Si(100)-(2×1) with H-Si-Si-H surface dimers (one H per dimer atom), inhibitor layer of butanal (bound by butanal + H* → C4H9O*), 1.18 nm² surface unit cell by ωB97M-V//r2SCAN+rVV10 (remark: r2SCAN+rVV10 missed its lab check on layers' densities and losses; this layer may not form) => ΔE_rxn per added molecule, 0 → 0.8 nm⁻² -1.94 eV, ΔE_rxn per added molecule, 0.8 → 1.7 nm⁻² -1.94 eV, ΔE_rxn per added molecule, 1.7 → 2.5 nm⁻² -2.01 eV, ΔE_rxn per added molecule, 2.5 → 3.4 nm⁻² -2.12 eV, ΔE_rxn per added molecule, 3.4 → 4.2 nm⁻² -1.92 eV, ΔE_rxn per added molecule, 4.2 → 5.1 nm⁻² -2.16 eV